When Y$_4$GeS$_3$ in R-3m, no. 166 is calculated with r²SCAN+rVV10, the modulus of rigidity (G) is 54 GPa and the Young's modulus (Y) is 134 GPa.

We ran r²SCAN on Hf$_3$Y in Pm-3m, no. 221 and found that its V/N is 24.3 Å^3/atom.